Calculated properties

a-SiO2 with a surface OH coverage of 4.1 per nm², reaction O-[C10H23Si]* + HfCl4 → O-HfCl3* + [C10H23Si]Cl at a full inhibitor layer of (dimethylamino)dimethyl(octyl)silane (bound by SiMe2(nOct)(NMe2) + H* → SiC10H23* + C2H7N; 2.8 per nm²), 1.45 nm² periodic slab model by optB88-vdW//r2SCAN+rVV10 (remark: not checked against measurements; an unconfirmed saddle; one patch of a glass that a learned potential made; the slab has a lower form) → transition-state energy (relative to the separated reactants) 1.55 eV, activation barrier (from the adsorbed state) 2.37 eV
bare W(110) slab, methoxo(methyl)bis(methylcyclopentadienyl)hafnium adsorbed on a full inhibitor layer of aniline (bound by aniline → C6H6N* + ½ H2; 2.7 per nm²), less one molecule per cell,, 1.48 nm² periodic slab model by r2SCAN+rVV10 → shortest distance from the molecule's H to the surface's W 2.62 Å, height of the precursor's Hf above the undisturbed layer's top heavy atom 2.7 Å, net Bader charge of the adsorbed molecule -0.05 e
bare Ru(0001) slab, reaction HfCl4 → HfCl3* + Cl* at a full inhibitor layer of 1-hexene (bound by BuCHCH2 → C6H11* + ½ H2; 4.4 per nm²), 1.57 nm² periodic slab model by r2SCAN+rVV10 (remark: not checked against measurements; the inhibitors move aside, over an unknown barrier; the top may be a constrained point on the way into the layer) → transition-state energy (relative to the separated reactants) 0.53 eV, shift of the transition-state energy by the inhibitor (inhibited less uninhibited surface, each at its best site) 3.35 eV
pristine (100) surface of TiN, reaction ZnEt2 → ZnEt* + Et* (ZnEt2 = diethylzinc) at a full inhibitor layer of aniline (bound by aniline → C6H6N* + ½ H2; 4.5 per nm²), 1.78 nm² periodic slab model by r2SCAN+rVV10 → reacting Zn-C distance at the transition state 2.64 Å, reacting Zn-Ti distance at the transition state 3.11 Å, reacting C-Ti distance at the transition state 2.26 Å
amorphous HfO2 with 6.7 OH per nm², reaction [C6H6N]* + LaCp3 → C5H5* + [C6H6N]La(C5H5)2 (LaCp3 = tris(cyclopentadienyl)lanthanum) at a full inhibitor layer of aniline (bound by aniline + OH* → C6H6N* + H2O; 4.2 per nm²), 1.19 nm² cell, gas at 10 Pa by transition-state theory on optB88-vdW//r2SCAN+rVV10 (remark: not checked against measurements; from a constrained structure, not a true saddle; one patch of a glass that a learned potential made; the constraint may raise the top; with estimated vibrations) → log10 of the net rate per site in s⁻¹, ignoring competing reactions (150 °C) -16.9, log10 of the net rate per site in s⁻¹, ignoring competing reactions (250 °C) -13.6, log10 of the net rate per site in s⁻¹, ignoring competing reactions (350 °C) -11.6
bare Mo(110) versus amorphous SiO2 with 4.1 OH per nm², initial uptake of (2,4-dimethylpentadienyl)(ethylcyclopentadienyl)ruthenium with no inhibitor, precursor at 10 Pa by transition-state theory on optB88-vdW//r2SCAN+rVV10 (no better than guessing on published processes) (remark: r2SCAN+rVV10 missed its lab check on sticking probabilities; first steps on ideal surfaces, not a film's selectivity; one patch of a glass that a learned potential made; the limits are for a further step that takes 1 s or no time; the slab has a lower form; this approach missed its lab check on selectivity; uptake on Mo(110) may be too high; uptake on SiO2 is rough) → lower limit of log10 of the uptake rate on Mo(110) over that on SiO2 (150 °C) 0.0, upper limit of log10 of the uptake rate on Mo(110) over that on SiO2 (150 °C) 4.3
bare Cu(110) slab, reaction Hf(NMe2)4 → C8H23HfN4* + H* (by C-H scission; Hf(NMe2)4 = tetrakis(dimethylamido)hafnium) at a full inhibitor layer of aniline (bound by aniline → C6H6N* + ½ H2; 3.7 per nm²), 1.08 nm² periodic slab model by r2SCAN+rVV10 → reacting C-H distance at the transition state 1.85 Å, reacting H-Cu distance at the transition state 1.75 Å, reacting C-Cu distance at the transition state 2.94 Å
hydroxylated wz-ZnO(0001) slab with a bridging OH surface density of 5.6 nm⁻², reaction O-H* + HfCl4 → O-HfCl3* + HCl at a full inhibitor layer of (dimethylamino)trimethylsilane (bound by SiMe3(NMe2) + H* → SiC3H9* + C2H7N; 2.8 per nm²), at a gas pressure of 10 Pa, in a 1.44 nm² simulation cell by transition-state theory on r2SCAN+rVV10 (remark: not checked against measurements; a surface atom is drawn up, over an unknown barrier; from a constrained structure, not a true saddle; other bonds change too; the polar slab has an unscreened field; the top may be a constrained point on the way into the layer; with estimated vibrations) → log10 of the net rate per site in s⁻¹, ignoring competing reactions (150 °C) -4.2, log10 of the net rate per site in s⁻¹, ignoring competing reactions (250 °C) -3.5, log10 of the net rate per site in s⁻¹, ignoring competing reactions (350 °C) -3.0
a-WO3 with 4.1 OH/nm² (W native oxide model), reaction O-H* + Ru(PhEt)(Et-chd) → O-Ru(Et-chd)(PhEt·H)* (Ru(PhEt)(Et-chd) = (1-ethyl-1,4-cyclohexadiene)(ethylbenzene)ruthenium), at a gas pressure of 10 Pa, in a 1.46 nm² simulation cell by transition-state theory on HSE06-D3(BJ)//r2SCAN+rVV10 (remark: r2SCAN+rVV10 missed its lab check on sticking probabilities; a lower path may exist; an electron probably moves on adsorption; crowded by its periodic images; its electronic state is in doubt; one patch of a glass that a learned potential made; the adsorbed molecule is an ion; the path runs on past a lower product; the product can fall back, so it assumes a further step that takes 1 s; with estimated vibrations) → log10 of the net rate per site in s⁻¹, ignoring competing reactions (150 °C) -5.0, log10 of the net rate per site in s⁻¹, ignoring competing reactions (250 °C) -4.2, log10 of the net rate per site in s⁻¹, ignoring competing reactions (350 °C) -4.4, log10 of the net rate per site in s⁻¹, ignoring competing reactions (450 °C) -5.7
amorphous Al2O3 with 7.2 OH per nm², bis(acetylacetonato)dioxomolybdenum adsorbed on a full inhibitor layer of acetic acid (bound by AcOH + OH* → C2H3O2* + H2O; 5.4 per nm²), less one molecule per cell,, 1.11 nm² cell by r2SCAN+rVV10 (remark: one patch of a glass that a learned potential made; the reference layer relaxed to a lower form; the slab has a lower form) → shortest distance from the molecule's O to the surface's Al 2.73 Å, height of the precursor's Mo above the undisturbed layer's top heavy atom -1.6 Å, net Bader charge of the adsorbed molecule -0.01 e
a-Si3N4 slab terminated by NH2 (4.3 nm⁻²) and NH (4.3 nm⁻²), bis(ethylcyclopentadienyl)ruthenium adsorbed on a full inhibitor layer of octylphosphonic acid (bound by OctPO3H2 + NH2* → PC8H18O3* + NH3; 4.3 per nm²), 1.16 nm² periodic slab model by HSE06-D3(BJ)//r2SCAN+rVV10 (remark: not checked against measurements; one patch of a glass that a learned potential made; the slab has a lower form) → molecular adsorption energy (negative if bound) -0.60 eV
Mo(110), with half a layer of O in threefold hollows (2×1), tetrakis(dimethylamido)hafnium adsorbed on a full inhibitor layer of butanethiol (bound by BuSH → C4H9S* + ½ H2; 5.0 per nm²), 1.82 nm² cell by rev-vdW-DF2//r2SCAN+rVV10 (remark: not checked against measurements) → molecular adsorption energy (negative if bound) -0.60 eV
OH/H-terminated Si(100)-(2×1) (one of each per dimer, all OH on the same side of the dimer row), MoCl5 adsorbed on a full inhibitor layer of (dimethylamino)trimethylsilane (bound by SiMe3(NMe2) + H* → SiC3H9* + C2H7N; 3.4 per nm²), 1.18 nm² periodic slab model by optB88-vdW//r2SCAN+rVV10 (remark: not checked against measurements) → molecular adsorption energy (negative if bound) -0.81 eV